Computed values

According to r²SCAN on r²SCAN+rVV10 geometries, a surface Hf atom (bonded to 6 O, and to O of the adsorbate; 2.0 Å below the adsorbate-free surface's top heavy atom) beside the adsorbed product of the step O-HfI3* + H2O → O-HfI2(OH)* + HI (earlier: HfI4 binds at O-H and loses I as HI) on monoclinic HfO2(-111) hydroxylated to 2.3 bridged and 2.3 terminal OH groups/nm² (at a coverage of 0.76/nm²) (remark: the product may have lower forms) has a Bader charge of Hf (ground state) of 2.65 e and a Bader charge of Hf (with the core hole, counting its charge) of 2.79 e.